compound; space group; functional; remark; highest zone-center phonon [cm-1]
Mg₂ScPd₃; No. 123; PET-OMat-S (machine-learned potential); without LO-TO splitting; 289